Simulation summary

Crystal  System  Theory  Remark  Transition-state energy relative to the separated reactants [eV]  Activation barrier relative to the adsorbed state [eV]  Shift of the transition-state energy by the inhibitor, inhibited less uninhibited surface, each at its best site [eV]
amorphous SiO2 with 4.1 OH per nm²  reaction Mo(cht)(CO)3 → Mo(cht)(CO)2* + CO (Mo(cht)(CO)3 = tricarbonyl(cycloheptatriene)molybdenum) at a full inhibitor layer of trimethoxy(propyl)silane (bound by Si(nPr)(OMe)3 + H* → SiC5H13O2* + CH4O; 2.8 per nm²), 1.45 nm² cell  rev-vdW-DF2//r²SCAN+rVV10  not checked against measurements; a structure isn't fully relaxed; from a constrained structure, not a true saddle; one patch of a glass that a learned potential made; the slab has a lower form  4.54  5.09  3.71